Computed values

Within r2SCAN with semicore states, a Ga atom (bonded to 4 O at 1.85 to 1.94 Å) in a-InGaZnO$_4$ at a low density of 5.24 g/cm³ (defect-free, quenched sample 2) (remark: such values missed their lab check; a learned potential made the glass) is found to have a ⁷¹Ga quadrupole coupling constant (C_Q) of 18.8 MHz.